Simulation summary

Formula	Symmetry	Method	Average Bader charge of Mg [e]	Average Bader charge of Co [e]	Average Bader charge of Si [e]
Mg2Co3Si	R-3m	r2SCAN	1.59	-0.84	-0.68